GGA-PBEsol predicts that Mo1 Nb1 in Cmmm, no. 65 has a crystallographic density Dx of 9.655 g/cm³, a mean NN distance of 2.751 Å, a lattice parameter a of 3.193 Å, a unit-cell parameter b of 4.541 Å, a c-axis lattice parameter of 4.481 Å and an avg. NN distance at the Nb site (8 neighbors) of 2.763 Å.
GGA-PBE gives wurtzite BeO in P63mc (+1.6% uniaxial strain along [0001]) an average high-frequency dielectric constant of 3.101. When unstrained BeO (P63mc) is measured, the electronic permittivity is 3 (optical dielectric constant).
GGA-PBEsol predicts that Al2 Ca1 O6 Zr1 in R32, no. 155 (4.5 GPa) has an average volume per atom of 9.6 Å³/atom.
PET-OMat-S (machine-learned potential) gives Ge3 Si5 in Cm, no. 8 (8 GPa) an average volume per atom of 19.7 Å³/atom.